We ran transition-state theory on optB88-vdW//r2SCAN+rVV10 on (ethylcyclopentadienyl)(pyrrolyl)ruthenium adsorbed on a full inhibitor layer of acetic acid (bound by AcOH → C2H3O2* + ½ H2; 5.6 per nm²) on bare TiN(100) surface (surface cell area 1.78 nm²) (remark: not checked against measurements; its electronic state is in doubt; with estimated vibrations) and found that its log10(k_des/s⁻¹) for molecular desorption at 150 °C is 10.6, its log10(k_des/s⁻¹) for molecular desorption at 250 °C is 12.0 and its log10(k_des/s⁻¹) for molecular desorption at 350 °C is 13.0. We ran transition-state theory on r2SCAN+rVV10 on triisobutylaluminium adsorbed on bare Cu(111) (1.48 nm² cell) and found that its Arrhenius activation energy E_a,des for desorption of the intact molecule, T = 250 °C is 1.86 eV, its log10 A (s⁻¹), molecular desorption, 250 °C is 18.6, its log10(k_des/s⁻¹) for molecular desorption at 150 °C is -3.7, its log10(k_des/s⁻¹) for molecular desorption at 250 °C is 0.6, its log10(k_des/s⁻¹) for molecular desorption at 350 °C is 3.5 and its log10(k_des/s⁻¹) for molecular desorption at 450 °C is 5.5. When the reaction [C6H5N]H* + LaCp3 → [C6H5N]La(C5H5)2* + CpH (LaCp3 = tris(cyclopentadienyl)lanthanum) at a full inhibitor layer of aniline (bound by aniline + OH* → C6H6N* + H2O; 4.2 per nm²), less one molecule per cell, on a-HfO2 with a surface OH coverage of 6.7 per nm² (10 Pa gas pressure, 1.19 nm² cell) is calculated with transition-state theory on r2SCAN+rVV10 (remark: not checked against measurements; one patch of a glass that a learned potential made; with estimated vibrations), the log10(net TOF / s⁻¹) at 150 °C, without competing reactions is -12.9, the log10(net TOF / s⁻¹) at 250 °C, without competing reactions is -11.0 and the log10(net TOF / s⁻¹) at 350 °C, without competing reactions is -9.6. When HfCl4 adsorbed on a full inhibitor layer of (dimethylamino)dimethyl(octyl)silane (bound by SiMe2(nOct)(NMe2) + H* → SiC10H23* + C2H7N; 2.8 per nm²) on a-SiO2 with a surface OH coverage of 4.1 per nm² (10 Pa gas pressure, 1.45 nm² cell) is calculated with transition-state theory on HSE06-D3(BJ)//r2SCAN+rVV10 (remark: not checked against measurements; one patch of a glass that a learned potential made; the slab has a lower form; with estimated vibrations), the log10 of the equilibrium fractional coverage by the intact molecule at 250 °C, ignoring reactions is -5.9. When a full inhibitor layer of butanethiol (bound by BuSH → C4H9S* + ½ H2) on bare Ru(10-10) (0.92 nm² cell, 6.5 molecules per nm²) is calculated with r2SCAN+rVV10 (remark: its electronic state is in doubt), the mean d_S-Ru at the adsorbate-surface interface is 2.38 Å, the average Bader charge on each molecule's largest adsorbed fragment is -0.32 e and the Δμ per cell vs. the uninhibited surface (positive for positive end outward) is 1.08 e Å. When the reaction C4H9S* → C4H8 + S* + H* at a full inhibitor layer of butanethiol (bound by BuSH → C4H9S* + ½ H2; 5.3 per nm²) on W(110), with half a layer of O in threefold hollows (2×1) (1.70 nm² cell) is calculated with r2SCAN+rVV10, the partial charge of the reacting O atom at the transition state from Bader analysis is -1.15 e, the partial charge of the reacting S atom at the transition state from Bader analysis is -0.77 e and the partial charge of the reacting H atom at the transition state from Bader analysis is 0.39 e.